Computed values

| formula | symmetry | functional | V/N [Å^3/atom] |
|---|---|---|---|
| RbF2 | I4/mmm | PBE0 | 20 |